DFT results

[PBE] cubic CoNb (Pm-3m): bulk modulus K = 193 GPa
[r2SCAN] tetragonal BiThSe (P4/nmm): bulk modulus K = 77 GPa
[PBEsol] rhombohedral MgHgTe2 (R3m): bulk modulus K = 39 GPa
[MACE-MPA-0 (machine-learned potential)] cubic InTi3C (Pm-3m), fixed Sc3InC cell: bulk modulus K = 54 GPa